Simulation summary

Task: estimate the DD-RSH-CAM result for platinum at an interstitial site in monoclinic Al7 B1 N8 (space group Cm) (ordered phase of the alloy) (remark: a further charge may be stable; a lower state may be missing; this method missed its lab check).
Answer: max. stable charge state q 4 e

Q: What does r²SCAN with HSE06 band edges give for phosphorus-site chlorine in tetragonal Al1 In1 P2 (space group P$\bar{4}$m2) (remark: a further charge may be stable)?
A: The max. stable charge state q is 2 e and the q$_{min}$ (lowest stable charge state) is 0.00 e.